NiSnNb2O8 [C2/m] was studied in DFT (PBE), where its volume equals 14.0 Å³/atom.
WMoAl4 [F222] was studied in DFT (LDA), where its density of states within about 0.2 eV of the Fermi level equals 0.459 states/eV per atom.